DFT results

Within r²SCAN, substitutional Ni_Al at the coincidence boundary between NiAl (110) and N-terminated wz-AlN (0001̄) (substituting for Al 2.8 Å from the interface plane, one antisite atom per 0.93 nm², matched at 8:11 surface cells, rotated by 12.4°, AlN strained by 3.7% and -2.7%) (remark: not checked against measurements; an idealized interface, with no sites tried inside the AlN) is found to have a bulk-to-segregation-site energy difference for the solute, substitutional in bulk NiAl as reference (negative = exothermic segregation) of 0.06 eV.